First-principles data

| formula | functional | remark | formation energy ΔEf with respect to solid molybdenum and gaseous CH4, NH3 and H2 [eV] |
|---|---|---|---|
| Mo((CH3)3CNH)((CH3)3CN)N adsorbed on Mo/N-terminated β-Mo2N(001) | RPBE//rev-vdW-DF2 | the same calculation in rev-vdW-DF2 missed its lab check | 7.00 |